With r2SCAN+rVV10, we obtain for argon in an interstitial position in ordered GeSe0.75S0.25 (P-1) (an ordered alloy) (remark: the guest may have taken a host atom's site; this charge state isn't settled) an Ar–Ge nearest-neighbour bond length for charge 0 of 2.99 Å.